According to DFT-LDA, Ga2PSb in Cm has a density of states within about 0.2 eV of the Fermi energy of 0.346 states/eV per atom.
According to DFT (PBE), TiSi (titanium silicide) in Cmmm, orthorhombic (under uniaxial strain of +1.5% in the [001] direction) has a density of states within about 0.2 eV of the Fermi energy of 0.585 states/eV per atom, an energy difference ΔE with respect to the unstrained lattice of 1.537 meV per atom and a longitudinal stress in uniaxial tension (+) or compression (−) of 2.170 GPa.
At the DFT-LDA level, PtAgCu4 intermetallic in Pm, monoclinic (at the lattice parameters of NiAgCu4) shows a density of states within about 0.2 eV of the Fermi energy of 0.301 states/eV per atom.
At the DFT (r2SCAN) level, Hf4ZrC5 (hafnium zirconium carbide) in R-3m, rhombohedral (+2% equibiaxial strain in (0001)) shows a density of states within about 0.2 eV of the Fermi energy of 0.126 states/eV per atom.
According to RPBE, Hf2Mo2CN in Cmmm, orthorhombic has a density of states within about 0.2 eV of the Fermi energy of 0.602 states/eV per atom.
According to DFT (PBE), In3NPAs in P3m1 (-0.75% uniaxial strain along [0001]) has a density of states within about 0.2 eV of the Fermi energy of 0.124 states/eV per atom, an energy difference ΔE with respect to the unstrained lattice of 0.519 meV per atom and a longitudinal stress in uniaxial tension (+) or compression (−) of -0.793 GPa.
At the rSCAN level, RhCo3 intermetallic in Cmmm, orthorhombic shows a density of states within about 0.2 eV of the Fermi energy of 0.863 states/eV per atom, an average electron speed at the Fermi level of 3.768 10⁵ m/s, an electron spin polarization in an energy window around EF of -60.27 % and a highest spin magnetic moment among all atomic sites of 2.014 μ_B.
At the DFT (PBEsol) level, Ti2CrCN2 in P-3m1 (-2.25% biaxial strain in the (11-20) plane) shows a density of states within about 0.2 eV of the Fermi energy of 0.305 states/eV per atom, an electron spin polarization in an energy window around EF of -17.74 %, a highest spin magnetic moment among all atomic sites of 2.142 μ_B, an energy difference ΔE with respect to the unstrained lattice of 18.14 meV per atom and an average in-plane stress (σxx + σyy)/2 (tensile > 0) of -14.51 GPa.
At the DFT (PBE) level, Pd3Pt3Si2 (palladium platinum silicide) in Pmmm, orthorhombic shows a density of states within about 0.2 eV of the Fermi energy of 0.318 states/eV per atom.
At the DFT (PBE) level, PtNiGe2 (platinum nickel germanide) in Pmn2_1, orthorhombic shows a density of states within about 0.2 eV of the Fermi energy of 0.316 states/eV per atom.
At the DFT (PBE) level, rhombohedral Ni3Se2 in R32 shows a density of states within about 0.2 eV of the Fermi energy of 0.410 states/eV per atom.
According to PBE+D3(BJ), WSbBr in P-6m2, hexagonal has a density of states within about 0.2 eV of the Fermi energy of 0.741 states/eV per atom.
At the PW91 level, Li2HgSn intermetallic in F-43m, cubic (remark: doubtful) shows a density of states within about 0.2 eV of the Fermi energy of 0.125 states/eV per atom.
At the DFT (PBEsol) level, Mn3Co2Al3 intermetallic in P-6m2, hexagonal shows a density of states within about 0.2 eV of the Fermi energy of 0.730 states/eV per atom, an electron spin polarization in an energy window around EF of -14.93 % and a highest spin magnetic moment among all atomic sites of 2.967 μ_B.
At the DFT-LDA level, AlCu intermetallic in P-1, triclinic (under uniaxial strain of +1% in the [001] direction) shows a density of states within about 0.2 eV of the Fermi energy of 0.217 states/eV per atom.
At the DFT (PBEsol) level, PtNi3SiGe3 in Pm, monoclinic ((001) in-plane biaxial strain of -3%, no out-of-plane cell relaxation) shows a density of states within about 0.2 eV of the Fermi energy of 0.299 states/eV per atom and an average in-plane stress (σxx + σyy)/2 (tensile > 0) of -13.91 GPa.
According to GFN1-xTB (tight binding), TiS (titanium sulfide) in P-6m2, hexagonal has a density of states within about 0.2 eV of the Fermi energy of 2.015 states/eV per atom and an average electron speed at the Fermi level of 0.616 10⁵ m/s.
At the BLYP level, Mo2GaC MAX phase in P63/mmc (-2.4% uniaxial strain along [1-100]) shows a density of states within about 0.2 eV of the Fermi energy of 0.552 states/eV per atom.
According to DFT-LDA, α-Sn has a density of states within about 0.2 eV of the Fermi energy of 0.029 states/eV per atom, a G_VRH of 27.84 GPa, a Young's modulus (Voigt–Reuss–Hill average) of 69.43 GPa, an elastic constant C11 of 72.38 GPa, an elastic constant C12 of 32.39 GPa and an elastic constant C44 of 34.75 GPa. Experimentally, it has a C11 of 69 GPa (cubic, single crystal), a C12 of 29 GPa (diamond) and a C44 of 36.2 GPa (gray tin, 300 K). Experimentally, Sn (I41/amd) has a Young's modulus of 55 GPa (polycrystal, rolled). Experimentally, Sn (β, I41/amd) has a shear modulus of 18 GPa.
At the DFT (PBEsol) level, ZrTi2VSi4 (zirconium titanium vanadium silicide) in Pmm2, orthorhombic (at a pressure of 4 GPa) shows a density of states within about 0.2 eV of the Fermi energy of 0.555 states/eV per atom.
According to DFT (PBE), Nb2S3Se in P3m1, trigonal has a density of states within about 0.2 eV of the Fermi energy of 0.882 states/eV per atom.
According to DFT (PBEsol), FeCo2NiB4 (iron cobalt nickel boride) in Pm, monoclinic (remark: doubtful) has a density of states within about 0.2 eV of the Fermi energy of 0.244 states/eV per atom.
At the DFT (r2SCAN) level, γ-TiCu (under uniaxial strain of +0.75% in the [110] direction) shows a density of states within about 0.2 eV of the Fermi energy of 0.578 states/eV per atom, an average electron speed at the Fermi level of 3.902 10⁵ m/s, an energy difference ΔE with respect to the unstrained lattice of 0.280 meV per atom and a longitudinal stress in uniaxial tension (+) or compression (−) of 1.394 GPa.
According to DFT (PBEsol), Fe3NiB4 in Imm2 has a density of states within about 0.2 eV of the Fermi energy of 0.534 states/eV per atom, an electron spin polarization in an energy window around EF of -54.46 % and a highest spin magnetic moment among all atomic sites of 1.347 μ_B.